First-principles data

| formula | case | method | remark | peak energy of the proposed reaction pathway with respect to the adsorbed reactant [eV] | E_max(proposed path) − E(separately adsorbed products) [eV] |
|---|---|---|---|---|---|
| the reaction NO* → N* + O* on Mo(110) precovered with 10.7 O per nm² | 1.12 nm² cell | RPBE//rev-vdW-DF2 | the layer rearranges into a higher form than its reference, and a lower one may exist; the layer has a lower arrangement that the search missed; the barrier may be too high, as the path starts above the reactants' lowest state; no saddle was found on the path | 0.44 | 3.41 |